DFT results

compound  case  functional  remark  electromechanical coupling coefficient k_t² [%]
Li-Ta co-doped wurtzite GaN with 4.17% Li and 4.17% Ta on the cation sites  stress-free, one quasi-random Ga44Li2Ta2N48 cell  hybrid DFT (HSE06)  not checked against measurements  2.0
Ca-Nb co-doped wurtzite GaN with 25% Ca and 12.5% Nb on the cation sites  stress-free, one quasi-random Ga30Ca12Nb6N48 cell  DFT-PBEsol  not checked against measurements; functionals disagree widely  0.9
wurtzite ZnS with Mg on 25% of the cation sites  stress-free, one quasi-random Zn36Mg12S48 cell  DFT-PBEsol  not checked against measurements  1.0
wurtzite ZnO with Ca on 25% of the cation sites  (0001) film at -2% biaxial strain, one quasi-random Zn36Ca12O48 cell  DFT-PBEsol  not checked against measurements  9.6